Calculated properties

crystal; case; method; remark; result
hydroxyl-covered monoclinic HfO2(-111) with OH densities of 2.3 nm⁻² (terminal) and 2.3 nm⁻² (bridging); -; HSE06 ΔSCF on r2SCAN+rVV10 geometries; "its lab check passed, but had no case like this; its calibration, in a metal, may not carry over"; Hf 4f7/2 core-level binding energy of an interior atom about 5 Å below the surface (relative to vacuum, calibrated against one experimental peak) 21.31 eV
pristine α-Al2O3(0001); Hf atom (bonded to 4 N, and to 3 O of the surface) of intact adsorbed Hf(NEtMe)4, adsorbed at an areal density of 0.73/nm²; PBEsol ΔSCF on r2SCAN+rVV10 geometries; "its lab check passed, but had no case like this; its calibration, in a metal, may not carry over; less sure for a transition metal in a compound"; Hf 4f7/2 binding energy (referenced to the vacuum level of the adsorbate-free surface, calibrated to one measured line) 21.58 eV
α-cristobalite SiO2(101) slab with single (Q3) silanols at a coverage of 4.9 nm⁻²; "Hf atom (in C8H21HfN2O; bonded to O and 2 N, and to 2 O of the surface) of the adsorbed product of the step O-Hf(NEt2)3* + H2O → O-Hf(NEt2)2(OH)* + HNEt2 (earlier: Hf(NEt2)4 binds at O-H and loses NEt2 as HNEt2), adsorbed at an areal density of 0.61/nm²"; HSE06 ΔSCF on r2SCAN+rVV10 geometries; "its lab check passed, but had no case like this; its calibration, in a metal, may not carry over; the product may have lower forms; less sure for a transition metal in a compound"; Hf 4f7/2 binding energy (referenced to the vacuum level of the adsorbate-free surface, calibrated to one measured line) 21.10 eV
TiSi2(001) (Strukturbericht C54, clean surface); Hf atom (bonded to 4 I, and to 2 Si and 2 Ti of the surface) of intact adsorbed HfI4, adsorbed at an areal density of 0.64/nm²; RPBE ΔSCF on r2SCAN+rVV10 geometries; "its lab check passed, but had no case like this; the thin slab distorts; the surface is metastable, as it has a lower form; its calibration, in a metal, may not carry over; less sure for a transition metal in a compound"; binding energy Eb of the hafnium 4f7/2 level with respect to the Fermi energy after calibration to one experimental line 15.07 eV
Ru(0001), with a quarter layer of O in hcp hollows (2×2); Hf atom (bonded to 4 O, and to O and Ru of the surface) of intact adsorbed Hf(OMe)4, coverage 0.99 per nm²; PBEsol ΔSCF on r2SCAN+rVV10 geometries; "its lab check passed, but had no case like this; its calibration, in a metal, may not carry over; less sure for a transition metal in a compound"; binding energy Eb of the hafnium 4f7/2 level with respect to the Fermi energy after calibration to one experimental line 15.22 eV
β-Si3N4(0001) with 6.0 NH2 and 6.0 NH per nm²; "Hf atom (in ClH4HfN2; bonded to 2 N and Cl, and to 4 N of the surface) of the adsorbed product of the step N-HfCl2(NH2)* + NH3 → N-HfCl(NH2)2* + HCl (earlier: HfCl4 binds at N-H and loses Cl as HCl, then NH3 replaces the grafted group's Cl with NH2, releasing HCl), coverage 0.67 per nm²"; r2SCAN ΔSCF on r2SCAN+rVV10 geometries; "its lab check passed, but had no case like this; its calibration, in a metal, may not carry over; the product may have lower forms; less sure for a transition metal in a compound"; Hf 4f7/2 binding energy (referenced to the vacuum level of the adsorbate-free surface, calibrated to one measured line) 19.49 eV
TiN(111) with a complete O monolayer at the would-be N positions and 1/3 ML of H bound to O; Hf atom (bonded to 4 O, and to O of the surface) of intact adsorbed Hf(OMe)4, adsorbed at an areal density of 1.08/nm²; RPBE ΔSCF on r2SCAN+rVV10 geometries; "its lab check passed, but had no case like this; an idealized termination; its calibration, in a metal, may not carry over; the hole is probably overscreened in this small cell; less sure for a transition metal in a compound"; binding energy Eb of the hafnium 4f7/2 level with respect to the Fermi energy after calibration to one experimental line 16.78 eV
gaseous tetramethoxohafnium (Hf(OMe)4); Hf atom (bonded to 4 O), isolated molecule; PBEsol ΔSCF on r2SCAN+rVV10 geometries; "its lab check passed, but lacked some of these elements; its calibration, in a metal, may not carry over; less sure for a transition metal in a compound"; Hf 4f7/2 CEBE (vs. vacuum, calibrated to one measured line) 21.20 eV
Mo(110) (clean surface); "Hf atom (in C10H9ClHf; bonded to 10 C and Cl, and to 3 Mo of the surface) of reacted HfCp2Cl2 (split into C10H9ClHf (on Mo), H (on Mo) and Cl (on Mo)), adsorbed at an areal density of 0.89/nm²"; PBEsol ΔSCF on r2SCAN+rVV10 geometries; "its lab check passed, but had no case like this; its calibration, in a metal, may not carry over; other products may be lower; less sure for a transition metal in a compound"; binding energy Eb of the hafnium 4f7/2 level with respect to the Fermi energy after calibration to one experimental line 15.35 eV
Al(111) (clean surface); Hf atom (bonded to 4 N, and to 2 Al of the surface) of intact adsorbed Hf(NMe2)4, adsorbed at an areal density of 0.91/nm²; r2SCAN ΔSCF on r2SCAN+rVV10 geometries; "its lab check passed, but had no case like this; its calibration, in a metal, may not carry over; less sure for a transition metal in a compound"; binding energy Eb of the hafnium 4f7/2 level with respect to the Fermi energy after calibration to one experimental line 15.81 eV
hydroxylated monoclinic ZrO2(-111), with 4.5 bridging OH per nm²; "Hf atom (in Cl3Hf; bonded to 3 Cl, and to 3 O of the surface) of the adsorbed product of the step O-H* + HfCl4 → O-HfCl3* + HCl, coverage 0.75 per nm²"; PBEsol ΔSCF on r2SCAN+rVV10 geometries; "its lab check passed, but had no case like this; its calibration, in a metal, may not carry over; the product may have lower forms; less sure for a transition metal in a compound"; Hf 4f7/2 binding energy (referenced to the vacuum level of the adsorbate-free surface, calibrated to one measured line) 20.98 eV
hydroxylated (010) face of beta-Ga2O3 bearing 5.8 terminal and 5.8 bridging OH groups per square nanometer; "Hf atom (in C9H24HfN3; bonded to 3 N, and to 3 O of the surface) of the adsorbed product of the step O-H* + Hf(NEtMe)4 → O-Hf(NEtMe)3* + HNEtMe, adsorbed at an areal density of 0.73/nm²"; r2SCAN ΔSCF on r2SCAN+rVV10 geometries; "its lab check passed, but had no case like this; its calibration, in a metal, may not carry over; the product may have lower forms; less sure for a transition metal in a compound"; Hf 4f7/2 binding energy (referenced to the vacuum level of the adsorbate-free surface, calibrated to one measured line) 20.01 eV